Computed values

amorphous SiO2 (densified), one NH3 molecule, at one cell's bottleneck, in a ring of 8 Si and 8 O atoms, centred 1.74 Å from the nearest atom of the undisturbed glass, closest contact H to O 1.82 Å, at the transition state; r2SCAN+rVV10 (remark: the glass is a bond-switching model; one of the path's saddles is unconfirmed, so the barrier may be too low; a lower path may be missing); QTAIM charge of the molecule: 0.05 e; largest bond distance within the molecule: 1.023 angstrom; largest shift in position of a host atom: 0.72 angstrom; distortion energy of the glass matrix: 2.50 eV
amorphous SiO2 with one OH group to six Si (modelled as Si36O75H6), one HF molecule, at one cell's lowest site, centred 2.55 Å from the nearest atom of the undisturbed glass, closest contact H to O 1.59 Å, at rest; r2SCAN+rVV10 (remark: the glass is a bond-switching model); QTAIM charge of the molecule: -0.05 e; molecular bond length: 0.965 angstrom; largest shift in position of a host atom: 0.25 angstrom; distortion energy of the glass matrix: 0.12 eV